| Compound | Symmetry | Case | Theory | Result |
|---|---|---|---|---|
| Ba<sub>8</sub>IrPt<sub>2</sub>Ag | P2/m, monoclinic | 193Ir Mössbauer spectrum | r²SCAN | Ir quadrupole splitting -0.33 mm/s; V<sub>zz</sub> at the Ir nucleus -2.00 ×10²¹ V/m²; η of the EFG at Ir 0.67 |
| TaCoIrCu | F-43m | 193Ir Mössbauer spectrum | r²SCAN | Ir quadrupole splitting -0.32 mm/s; V<sub>zz</sub> at the Ir nucleus -2.07 ×10²¹ V/m²; η of the EFG at Ir 0.00 |
| Sc<sub>3</sub>IrGe<sub>2</sub> | Pnma, orthorhombic | 193Ir Mössbauer spectrum | r²SCAN | Ir quadrupole splitting 7.13 mm/s; V<sub>zz</sub> at the Ir nucleus 46.1 ×10²¹ V/m²; η of the EFG at Ir 0.12 |
| ZnAu2GeTe4 | I-42m | 197Au Mössbauer spectrum | r2SCAN+rVV10 | Au quadrupole splitting -0.36 mm/s; V<sub>zz</sub> at the Au nucleus -3.38 ×10²¹ V/m²; η of the EFG at Au 0.00 |